| compound | symmetry | case | functional | remark | result |
|---|---|---|---|---|---|
| α-GeTe | R3m, No. 160 | gallium replacing germanium (Ga_{Ge}), atoms exchanged with reservoirs of the pure elements | rev-vdW-DF2 with HSE06 band edges | not checked against measurements | defect formation energy E^f for a mid-gap Fermi level -0.31 eV; lowest-formation-energy charge state at midgap -1 e |
| Ge | - | boron interstitial (B_{i}), q = +1, defect density 1×10²⁰ cm⁻³, without phonon-carrier scattering | r2SCAN + T-matrix and Boltzmann transport | this method missed its lab check on dopants that give free carriers | mean defect scattering rate of 0.5 THz phonons 0.0050 ns⁻¹; mean defect scattering rate of 1 THz phonons 0.13 ns⁻¹; mean defect scattering rate of 1.5 THz phonons 1.8 ns⁻¹; mean defect scattering rate of 2 THz phonons 44 ns⁻¹; mean defect scattering rate of 3 THz phonons 100 ns⁻¹; mean defect scattering rate of 4 THz phonons 84 ns⁻¹ |
| 4H-SiC | P63mc, No. 186 | chlorine replacing carbon (Cl_{C}), 4H polytype, charge +2, spin 1/2, on the hexagonal site of C, about Cs symmetry, nucleus: Si with 4 C at 1.88 to 1.90 Å and 1 Si at 2.62 Å, 2.62 Å from the atom with the most spin, mean of 2 alike | HSE06 | - | spin density integrated over the atom's Voronoi cell 0.051 electrons; site-projected net spin of s character (PAW sphere) 0.003 electrons; PAW-sphere p spin population of the atom 0.001 electrons; d-orbital spin population in the atom's PAW sphere 0.013 electrons |
| θ-CuAl2 | I4/mcm, No. 140 | cadmium replacing copper (Cd_{Cu}) | PBEsol | not checked against measurements | formation energy change ΔE_form for a -1.5% hydrostatic change in cell volume 143 meV; formation energy change ΔE_form for a +1.5% hydrostatic change in cell volume -138 meV; change in defect formation energy at -2% biaxial strain in the (001) plane 225 meV; change in defect formation energy at +2% biaxial strain in the (001) plane -183 meV; change in defect formation energy at -1% strain under uniaxial stress along [100] 34 meV; change in defect formation energy at +1% strain under uniaxial stress along [100] -30 meV |
| Ru | P63/mmc, No. 194 | under uniaxial strain perpendicular to (10-10), in-plane lattice parameters fixed | r²SCAN | past the first instability in r2SCAN | lowest phonon frequency at 15% tensile strain (small-supercell wavevectors, translational modes excluded, negative if imaginary) -1.59 THz |
| bare anatase TiO2(101) | - | reaction HfCl4 → HfCl3* + Cl* (dissociative adsorption), 1.16 nm² cell | transition-state theory on RPBE//r2SCAN+rVV10 | r2SCAN+rVV10 missed its lab check on barriers; a higher saddle may lie on the way | log10[k(100 °C)/s⁻¹], starting from the adsorbed state 8.7; log10[k(200 °C)/s⁻¹], starting from the adsorbed state 9.7; log10[k(300 °C)/s⁻¹], starting from the adsorbed state 10.4 |
| rutile SnO2 | P42/mnm, No. 136 | titanium replacing tin (Ti_{Sn}), charge +1, spin 1/2, about C2v symmetry, nucleus: O with 1 Ti at 1.97 Å and 2 Sn at 2.09 Å, 2.79 Å from the atom with the most spin, mean of 4 alike | r2SCAN on HSE06 geometries | - | oxygen-17 quadrupole coupling constant (QCC) 3.96 MHz; spin density integrated over the atom's Voronoi cell 0.037 electrons |
| gas-phase dissociation SiMe2(NEt2) → SiMe(NEt2) + CH3 | - | - | ωB97M-V//ωB97X-D3(BJ) | not checked against measurements | dissociation energy at 0 K 1.95 eV |
| heavily doped InAs (F-43m) with 1.56% substitution of As by O ([O] = 2.8×10²⁰ cm⁻³) | - | r2SCAN+rVV10-optimized lattice of the undoped material, ordered uncharged dopants | r²SCAN | not checked against measurements | average relative change in lattice parameter for an unconstrained cell -0.216 %; linear lattice dilation per unit dopant density -7.77 Å^3; computed strain-only band gap change ΔEg on doping 0.036 eV |
| InGaZnO4 (amorphous, low density, 5.53 g/cm³) | - | Ga atom (bonded to 4 O; 3.32 Å from the defect) at an O vacancy (charge +2; the missing O was bonded to 2 In and 2 Ga; nearest metals In at 2.3 Å, Ga at 2.5 Å, In at 2.6 Å, Ga at 3.0 Å and Ga at 3.3 Å) | LAK on r2SCAN geometries | such values missed their lab check; a learned potential made the glass | ⁷¹Ga QCC (C_Q) -20.7 MHz |
| tetragonal (P42/nmc) ZrO2:Be with Be at a cation-site fraction of 3.12% and compensating V_O at an O-site fraction of 1.56% | - | lattice-matched to the polar phase's (001) plane under -2% biaxial strain, own minimum-energy orientation, cation disorder from a single Zr31BeO63 SQS | r2SCAN+rVV10 | - | ECN(Be) 3.9; mean interatomic distance from Be to its bonded neighbors 1.676 angstrom; ECN(Zr) 6.7; mean interatomic distance from Zr to its bonded neighbors 2.143 angstrom; ECN(O) 3.3; mean interatomic distance from O to its bonded neighbors 2.118 angstrom |
| ZrO2:Ti (Pca2₁, Ti on 6.25% of cation sites) | - | σ = 0, Zr30Ti2O64 SQS (one configuration), monodomain, direction 1 = longest axis, direction 3 = +P defined from the fluorite structure | LDA | not checked against measurements | elastic stiffness coefficient c44 (Voigt notation) 84 GPa; elastic stiffness coefficient c55 (Voigt notation) 88 GPa; elastic stiffness coefficient c66 (Voigt notation) 128 GPa |
| theta-TaN | - | oxygen replacing nitrogen complexed with a nitrogen-site vacancy (O_{N}–V_{N}), at the global minimum of its migration energy profile | r²SCAN | a rival form or path lies close; a doubtful electronic state; not checked against measurements | Ω_rel 0.3 Å^3 |
| the reaction CH2OH* → CHOH* + H* on Si-terminated hexagonal MoSi2(10-11) | - | - | harmonic transition-state theory on RPBE//rev-vdW-DF2 | the surface itself rearranges | lg(k_fwd/s⁻¹) at 200 °C 5.3; lg(k_fwd/s⁻¹) at 300 °C 6.8; lg(k_fwd/s⁻¹) at 400 °C 7.8 |
| polar dissociation of an isolated SiF3(NH2) molecule to SiF3⁺ and NH2⁻ by electron impact | - | - | B2GP-PLYP-D3(BJ)//ωB97X-D3(BJ) | not checked against measurements | thermochemical reaction threshold ΔE(0 K) 13.49 eV |
| gaseous LaEtCl2 | - | - | PBE0-D3(BJ) | - | dipole moment of the molecule, μ 4.41 D; ε_HOMO -6.67 eV; computed ε_LUMO − ε_HOMO 4.70 eV; zero-point energy (ZPE) 167.4 kJ mol⁻¹; S° at T = 298 K 401 J/(mol K); strongest IR band position (harmonic) 307 cm⁻¹ |
| subsurface interstitial B under the Al(111) surface | - | 2.0 B atoms/nm², most stable site up to 2.15 Å deep | rev-vdW-DF2 | this method missed its lab check on pure metals; reference state: a whole plane shifted sideways, so it may depend on the slab's size | energy relative to the B adatom -0.18 eV |
| monoclinic (P21/c) Hf0.5Zr0.5O2 with Ti on 12.5% of the cation sites | - | stress-free, one quasi-random Hf14Zr14Ti4O64 cell | PBEsol | not checked against measurements | total energy relative to the ferroelectric orthorhombic phase (Pca21) -62.4 meV per formula unit |
| RuAl | Pm-3m, No. 221 | under (123)[11-1] shear, all other stress components relaxed | r²SCAN | run without spin, though a magnetic state lies lower at the highest stress; past the first instability in r2SCAN | true (Cauchy) shear stress when sheared by 21% 19.7 GPa; true (Cauchy) shear stress when sheared by 24.5% 20.7 GPa; true (Cauchy) shear stress when sheared by 26% 20.9 GPa; true (Cauchy) shear stress when sheared by 28% 20.6 GPa; true (Cauchy) shear stress when sheared by 31.5% 19.6 GPa |
| LiPtAl2 | Fm-3m, No. 225 | r2SCAN-optimized geometry | PBEsol | - | ρ₀λ figure of merit in the constant-mean-free-path approximation 10.7 ×10⁻¹⁶ Ω m² |
| the reaction Mo(NH2)(HF)F* → Mo(NH2)F* + HF* on Mo/N-terminated β-Mo2N(001) | - | - | harmonic transition-state theory on r2SCAN+rVV10//rev-vdW-DF2 | the same calculation in rev-vdW-DF2 missed its lab check on barriers | lg(k_fwd/s⁻¹) at 200 °C 11.2; lg(k_fwd/s⁻¹) at 300 °C 11.5; lg(k_fwd/s⁻¹) at 400 °C 11.7; base-10 logarithm of the per-site reverse rate constant in s⁻¹ at 300 °C and unit coverages 11.8 |
| elementary step NH2NH* + * → NH2* + NH* on Rh(211) | - | - | harmonic transition-state theory on RPBE//rev-vdW-DF2 | - | lg(k_fwd/s⁻¹) at 200 °C 8.2; lg(k_fwd/s⁻¹) at 300 °C 9.2; lg(k_fwd/s⁻¹) at 400 °C 9.9; base-10 logarithm of the per-site reverse rate constant in s⁻¹ at 300 °C and unit coverages -5.6 |
| ligand dissociation step Al(N(CH3)2)2L* → Al(N(CH3)2)L* + N(CH3)2* (L = N,N'-dimethylacetamidinate) on Al/Sc-terminated Al3Sc(111) | - | Me-amd: N,N'-dimethylacetamidinate | harmonic transition-state theory on rev-vdW-DF2 | this method missed its lab check on barriers; the barrier may be too low, as DFT didn't follow the whole path | lg(k_fwd/s⁻¹) at 200 °C 9.2; lg(k_fwd/s⁻¹) at 300 °C 9.9; lg(k_fwd/s⁻¹) at 400 °C 10.3; base-10 logarithm of the per-site reverse rate constant in s⁻¹ at 300 °C and unit coverages 4.6; log10 of the reactive sticking coefficient at 300 °C 0.0 |
| otherwise H-saturated Si(001)(2×1) containing SB steps without rebonding | - | reaction CH3* + H* → CH4(g) (recombinative desorption) at two neighbouring atoms of a step's edge (Si-CH3 and Ge-H), 4.73 nm² surface cell | r2SCAN+rVV10 | this method missed its lab check on barriers; a spin crossing wasn't calculated; a state with two lone dangling bonds may have a lower, spin-polarized form | reaction barrier 2.70 eV |
| aqueous-phase deprotonation step [NbOF3(H2O)2] → [NbOF3(OH)(H2O)]⁻ + H⁺ | - | - | ωB97M-V/SMD//B3LYP-D4 with 12 explicit outer waters | this method missed its lab check; the method's mean absolute error on like measurements is 1.6 log units | pKa value at 25 °C 2.7; standard reaction free energy ΔG° at 25 °C 15.2 kJ mol⁻¹ |
| gas-phase ligand-exchange TS for MoO2Br2 + BCl3 → MoO2BrCl + BBrCl2 | - | singlet PES, step 2/2 | ωB97X-D3(BJ) | - | scissile Mo–Br bond distance 2.86 angstrom; Mayer bond order of the reaction's scissile Mo–Br bond 0.40; scissile B–Cl bond distance 2.31 angstrom; Mayer bond order of the reaction's scissile B–Cl bond 0.42; Mo–Cl separation for the bond created by the reaction 2.36 angstrom; Mayer bond order (MBO) of the Mo–Cl bond created during the reaction 0.78 |
| reaction of gaseous Ni(PF3)4 with 6 SiH2I2(g) to give solid NiSi2, 4 SiHI3(g), 4 PF3(g) and 4 H2(g) | - | - | r2SCAN+rVV10//rev-vdW-DF2 | this method missed its lab check, putting depositions too far uphill | electronic contribution to the reaction energy 1.23 eV; Gibbs reaction energy at 200 °C, all gases at 1 bar each -2.08 eV; Gibbs reaction energy at 300 °C, all gases at 1 bar each -2.69 eV; Gibbs reaction energy at 400 °C, all gases at 1 bar each -3.30 eV |
| fluorosilicate glass (SiOF) with 7% F (modelled as Si36F8O68) | - | one N2 molecule, at one cell's bottleneck, in a ring of 9 Si and 9 O atoms, centred 1.68 Å from the nearest atom of the undisturbed glass, closest contact N to F 2.48 Å | rev-vdW-DF2 on r2SCAN+rVV10 geometries | not checked against measurements; the glass is a bond-switching model | permeation activation energy EP (maximum along the most favorable pathway through the glass, measured from the free gas) 0.98 eV; diffusion activation energy ED (maximum along the most favourable pathway through the glass, measured from the most stable site) 1.24 eV |
| the reaction cyclo[C(CH2CH3)(SiI2)CHCHCHCH]* → cyclo[C(CH2CH3)(SiI)CHCHCHCH]* + I* on Si-terminated IrSi(011) (axes b < a < c) | - | - | r2SCAN+rVV10//rev-vdW-DF2 | the same calculation in rev-vdW-DF2 missed its lab check | reaction barrier measured from the adsorbed reactant 0.19 eV |
| the Σ3 (441)/(225)[1-10] asymmetric tilt grain boundary in bcc W | - | - | r²SCAN | - | minimum W–W separation 2.49 angstrom |
| CNH2/ScSi(010) (Sc/Si-terminated, axis convention c < a < b) | - | - | rev-vdW-DF2 | the program warned about an electronic state | Bader net charge Q_ads -1.69 e; change in work function due to adsorption of one adsorbate per 1.16 nm² -0.16 eV; highest unscaled harmonic adsorbate frequency ω_max 3378 cm⁻¹ |
| layer of B adatoms on the (111) surface of Ni | - | surface cell area 0.85 nm² | r2SCAN+rVV10//rev-vdW-DF2 | not checked against measurements; the surface itself rearranges; may be far too high, as forms that rebuild the surface were set aside; the thin slab's top layer has slid | adsorbate formation energy averaged over the layer, 15.3 nm⁻², with chemical potentials set by BH3(g) and H2(g) -1.17 eV |